Calculated properties

a free-standing (100) film of 6 cation layers cut from polar orthorhombic (Pca21) Hf0.5Zr0.5O2, polar axis c, Hf and Zr in alternate planes, with 4 H2O taken up on each face per 26 Å² cell; r2SCAN+rVV10 (remark: not checked against measurements; some molecules are loosely bound and turn easily; sensitive to the arrangement of H; the k-mesh can miss a band edge); ionisation energy (polarization's positive face) 5.60 eV; ionisation energy (polarization's negative face) 5.86 eV; electron affinity (polarization's positive face) 1.08 eV; electron affinity (polarization's negative face) 1.35 eV; calculated band gap (counting any surface states) 4.5 eV
a free-standing (100) film of 8 cation layers cut from cubic (Fm-3m) HfO2, bare, held to its symmetry; one-shot HSE06 on r2SCAN+rVV10 orbitals and geometries (remark: this method missed its lab check; keeps its phase only while its symmetry is held; the k-mesh can miss a band edge); ionisation energy (from the bulk band edge, mean of both faces) 8.84 eV
a free-standing (112) film of 8 cation layers cut from tetragonal (P42/nmc) ZrO2, indexed on a 3.6 × 3.6 × 5.2 Å cell, with 1 HCl taken up on each face per 37 Å² cell; r2SCAN+rVV10 (remark: not checked against measurements; it may have no barrier to the lower form; sensitive to the arrangement of H; only metastable; the k-mesh can miss a band edge); ionisation energy (face with the higher vacuum level) 8.34 eV; ionisation energy (face with the lower vacuum level) 8.10 eV; electron affinity (face with the higher vacuum level) 4.02 eV; electron affinity (face with the lower vacuum level) 3.78 eV; calculated band gap (counting any surface states) 4.3 eV
self-standing TiO2(010) film of 3 cationic layers derived from the bulk brookite structure, clean slab, indexed to a 9.2 × 5.4 × 5.1 Å bulk cell; one-shot HSE06 on r2SCAN+rVV10 orbitals and geometries (remark: not checked against measurements; the k-mesh can miss a band edge); ionisation energy (mean of both faces) 8.54 eV
unsupported (0001) slab of corundum-type α-Al2O3 (space group R-3c) containing 8 cation layers, +2% biaxially strained bare slab, indexed to a 4.8 × 4.8 × 13.0 Å cell; r2SCAN+rVV10 (remark: the same calculation in HSE06 missed its lab check; the k-mesh can miss a band edge); ionisation energy (from the bulk band edge, mean of both faces) 6.94 eV